Relaxed structures from a DFT study of Co on Mg's site in MgO (Fm-3m)

They can include metastable forms, forms that only their symmetry keeps from distorting, and reference structures, such as a clean host or a free molecule. Many lattices were held, and may come from another functional. Learned potentials proposed many of the starting structures, and made any amorphous part.

A supercell with the defect (1 Co, 79 Mg and 80 O atoms, charge +1), relaxed in r2SCAN:
160
Lattice="4.2038 8.4076 -8.4076 8.4076 8.4076 4.2038 8.4076 -8.4076 4.2038" pbc="T T T"
Mg 4.204 6.305 -6.306
O 6.299 6.311 -6.312
Mg 6.305 8.408 -6.307
O 8.419 2.088 -4.203
Mg 10.509 2.102 -4.203
O 2.102 4.204 -4.204
Mg 4.203 4.205 -4.205
O 6.304 4.203 -4.206
Mg 8.409 4.203 -4.205
O 10.524 4.192 -4.204
O 4.205 6.32 -4.215
Mg 6.307 6.304 -4.206
O 8.407 6.305 -4.208
Mg 10.508 6.31 -4.206
O 6.29 8.408 -4.218
Mg 8.406 8.408 -4.21
O 10.506 8.408 -4.209
O 8.407 10.51 -4.208
Mg 10.508 10.506 -4.206
O 10.524 12.623 -4.204
O 12.612 0 -2.213
Mg 6.306 0 -2.102
O 8.422 0 -2.117
Mg 10.511 0 -2.102
O 2.095 2.096 -2.095
Mg 4.202 2.104 -2.103
O 6.306 2.1 -2.102
Mg 8.41 2.104 -2.101
O 10.516 2.096 -2.108
Mg 12.612 2.102 -2.102
O 14.707 2.096 -2.109
O 4.202 4.204 -2.1
Mg 6.306 4.204 -2.102
O 8.409 4.204 -2.103
Mg 10.508 4.204 -2.102
O 12.611 4.192 -2.117
Mg 14.714 4.204 -2.101
O 6.306 6.308 -2.102
Mg 8.407 6.304 -2.107
O 10.507 6.305 -2.103
Mg 12.609 6.31 -2.1
O 14.712 6.305 -2.1
Mg 6.306 8.408 -2.102
O 8.404 8.408 -2.111
Mg 10.509 8.408 -2.108
O 12.606 8.408 -2.098
Mg 14.708 8.408 -2.101
O 16.827 8.408 -2.084
Mg 8.407 10.511 -2.107
O 10.507 10.51 -2.103
Mg 12.61 10.506 -2.1
O 14.713 10.51 -2.1
Mg 10.508 12.612 -2.102
O 12.611 12.623 -2.117
Mg 14.713 12.612 -2.101
Mg 6.311 -2.104 -0.001
O 8.412 -2.102 -0.001
Mg 10.51 -2.103 0
Co 0 0 0
O 1.99 0 0
Mg 4.239 0 -0.001
O 6.315 0 -0.003
Mg 8.413 0 -0.001
O 10.527 0 -0.012
Mg 12.612 0 0.035
Mg 2.102 2.102 0
O 4.192 2.088 -0.001
Mg 6.311 2.104 -0.001
O 8.412 2.102 0
Mg 10.51 2.103 0
O 12.612 2.088 -0.012
Mg 14.714 2.104 -0.002
Mg 4.203 4.203 0.001
O 6.307 4.203 0.002
Mg 8.408 4.205 0.001
O 10.51 4.204 0
Mg 12.611 4.203 -0.001
O 14.712 4.204 -0.002
Mg 16.816 4.205 -0.001
Mg 6.305 6.304 0.002
O 8.407 6.32 0.012
Mg 10.509 6.305 0
O 12.607 6.305 0
Mg 14.708 6.304 0.001
O 16.827 6.32 0.001
Mg 18.917 6.305 0.001
Mg 8.407 8.408 -0.035
O 10.492 8.408 0.012
Mg 12.606 8.408 0.001
O 14.704 8.408 0.003
Mg 16.78 8.408 0.001
O 19.029 8.407 0
Mg 10.509 10.511 0.001
O 12.607 10.51 0.001
Mg 14.708 10.511 0.001
O 4.204 -4.204 2.102
Mg 6.306 -4.204 2.101
O 8.408 -4.215 2.117
Mg 10.511 -4.204 2.102
Mg 4.203 -2.103 2.101
O 6.306 -2.102 2.1
Mg 8.409 -2.098 2.1
O 10.512 -2.102 2.103
Mg 12.612 -2.104 2.107
O 4.192 0 2.084
Mg 6.312 0 2.101
O 8.413 0 2.098
Mg 10.51 0 2.108
O 12.615 0 2.111
Mg 4.203 2.103 2.101
O 6.306 2.102 2.1
Mg 8.409 2.098 2.1
O 10.512 2.102 2.103
Mg 12.612 2.104 2.107
O 14.713 2.1 2.102
O 4.204 4.204 2.102
Mg 6.305 4.204 2.101
O 8.408 4.215 2.117
Mg 10.511 4.204 2.102
O 12.61 4.203 2.103
Mg 14.713 4.204 2.102
O 16.817 4.203 2.1
O 6.312 6.311 2.109
Mg 8.407 6.305 2.102
O 10.503 6.311 2.108
Mg 12.609 6.304 2.101
O 14.713 6.308 2.102
Mg 16.817 6.304 2.103
O 18.924 6.311 2.096
Mg 10.508 8.408 2.102
O 12.597 8.408 2.117
O 8.407 8.407 2.214
O 8.407 -6.417 4.204
Mg 8.408 -4.168 4.204
O 10.495 -4.215 4.204
O 8.408 -2.097 4.204
Mg 10.511 -2.098 4.206
O 12.612 -2.102 4.208
Mg 8.408 0 4.204
O 10.513 0 4.209
Mg 12.613 0 4.21
O 14.729 0 4.218
O 8.408 2.098 4.204
Mg 10.511 2.098 4.206
O 12.612 2.102 4.208
Mg 14.712 2.104 4.206
O 16.814 2.087 4.215
Mg 8.408 4.168 4.204
O 10.495 4.215 4.204
Mg 12.61 4.205 4.205
O 14.715 4.204 4.206
Mg 16.816 4.203 4.205
Mg 10.51 6.305 4.203
O 12.6 6.32 4.203
O 8.408 6.417 4.204
Mg 12.612 -2.103 6.306
Mg 14.714 0 6.307
Mg 12.612 2.103 6.306
O 14.72 2.096 6.313
Mg 16.815 2.102 6.306
